According to r²SCAN, an O atom (bonded to 2 In and 2 Ga; 3.32 Å from the defect) at interstitial H (charge -1; as H on metal; nearest metals In at 1.8 Å, In at 2.2 Å, Zn at 2.4 Å, In at 2.5 Å and In at 3.1 Å) in amorphous phase of In-Ga-Zn-O with 4:2:3 cation stoichiometry (remark: not checked against measurements; a learned potential made the glass; usually not the lowest form at this charge; without the cell's charged background, about 0.2 eV higher per unit of positive charge; with the core hole its sign may differ) has an initial-state O 1s binding-energy shift (relative to its element's mean in the defect-free film) of -0.16 eV and an initial-state O 1s binding-energy shift (relative to the same atom without the defect) of 0.33 eV.